## GaN, complex of a substitutional F impurity at the N site and a Ga vacancy, charge +1, spin 1, about Cs symmetry, nucleus: Ga with 4 N at 1.87 to 1.98 Å, 4.68 Å from the atom with the most spin
HSE06 results
remark: the ground state is unsure; the isotropic part lacks core polarization
principal ⁶⁹Ga hyperfine value (smallest in size): -8.93 MHz
principal ⁶⁹Ga hyperfine value (middle in size): -11.1 MHz
principal ⁶⁹Ga hyperfine value (largest in size): -11.3 MHz

## zinc-blende GaAs in F-43m, vacancy of As next to interstitial H, charge -1, spin 1/2, about C1 symmetry, nucleus: Ga with 3 As at 2.49 to 2.67 Å, 1 Ga at 2.73 Å and 1 H at 2.77 Å, 3.62 Å from the atom with the most spin
HSE06 results
remark: this charge is never the stable one; rough, as it's sensitive to the k-mesh; the isotropic part lacks core polarization
principal ⁶⁹Ga hyperfine value (smallest in size): 285 MHz
principal ⁶⁹Ga hyperfine value (middle in size): 292 MHz
principal ⁶⁹Ga hyperfine value (largest in size): 306 MHz

## InGaZnO4 in P2/m, vacancy of In next to a vacancy of O, Ga and Zn ordered in rows, charge 0, spin 1/2, on the In site with 6 O at a mean 2.19 Å and the O site with 3 In and 1 Zn at a mean 2.12 Å, about Cs symmetry, nucleus: Ga with 5 O at 1.87 to 2.17 Å, 4.81 Å from the atom with the most spin, mean of 2 alike
HSE06 results
remark: the isotropic part lacks core polarization
principal ⁶⁹Ga hyperfine value (smallest in size): -2.63 MHz
principal ⁶⁹Ga hyperfine value (middle in size): -3.23 MHz
principal ⁶⁹Ga hyperfine value (largest in size): -3.28 MHz

## β-Ga2O3, Ga vacancy, charge -1, spin 1, on the Ga site with 4 O at a mean 1.84 Å, about C2h symmetry, nucleus: Ga with 6 O at 1.93 to 2.10 Å, 3.47 Å from the atom with the most spin, mean of 2 alike
HSE06 results
remark: the isotropic part lacks core polarization
principal ⁶⁹Ga hyperfine value (smallest in size): -0.64 MHz
principal ⁶⁹Ga hyperfine value (middle in size): -1.14 MHz
principal ⁶⁹Ga hyperfine value (largest in size): -1.40 MHz